DFT results

gadolinium oxide bromide (GdOBr) in P4/nmm, tetragonal was studied in HSE06, where its largest spin moment on one atom equals 6.816 μB.
Within HSE06, CrGa2S4 in P-3m1 (+1.5% biaxial strain in the (0001) plane) is found to have a largest spin moment on one atom of 3.694 μB.